With rev-vdW-DF2, we obtain for the reaction cyclo[CH(SiCl)CHCHCHCH]* → (Cp)* + SiCl* on Si-terminated ZrSi2(021) (axes c < a < b) a length of the breaking Si-C bond in the transition state of 2.30 Å, an imaginary frequency of the transition state (magnitude, rigid slab) of 165 cm-1, a net Bader charge of the adsorbate at the transition state of -0.67 e and a ZPE difference between transition state and initial state of -0.04 eV.
With rev-vdW-DF2, we obtain for the reaction SiCl(CH3)2* → SiClCH3* + CH3* on Cu(111) a length of the breaking Si-C bond in the transition state of 2.81 Å, an imaginary frequency of the transition state (magnitude, rigid slab) of 70 cm-1, a net Bader charge of the adsorbate at the transition state of -0.04 e and a ZPE difference between transition state and initial state of -0.05 eV.
With rev-vdW-DF2, we obtain for Si(CH3)3* → Si(CH3)2* + CH3* on Mo(110) a length of the breaking Si-C bond in the transition state of 2.30 Å, an imaginary frequency of the transition state (magnitude, rigid slab) of 222 cm-1, a net Bader charge of the adsorbate at the transition state of -0.50 e and a ZPE difference between transition state and initial state of -0.06 eV.
Calculations on the elementary step cyclo[CH(SiI2)CHCHCHCH]_ads → Cp_ads + SiI2_ads at the nickel/silicon-terminated NiSi(111) surface with rev-vdW-DF2 yield a length of the breaking Si-C bond in the transition state of 2.38 Å, an imaginary frequency of the transition state (magnitude, rigid slab) of 114 cm-1, a net Bader charge of the adsorbate at the transition state of -1.51 e and a ZPE difference between transition state and initial state of -0.03 eV.